DFT results

When CuV3O8 [C2/m] (+1% biaxial strain in the (010) plane) is calculated with DFT (LDA) (remark: doubtful: the result may have an error that comes from the set-up or the analysis), the net magnetic moment μ is 0.0 μB per atom.